First-principles data

[r²SCAN+rVV10] cotunnite-type barium dihydride: D_calc = 4.25 g/cm3, signed distance to the hull of all other phases (positive above) = -239 meV per atom, E_coh per atom = 2.96 eV/atom; vs measured: density = 4.16 g/cm³
[r²SCAN+rVV10] vacancy-ordered double perovskite Cs2PdI6: D_calc = 5.24 g/cm3, signed distance to the hull of all other phases (positive above) = -29 meV per atom, E_coh per atom = 2.58 eV/atom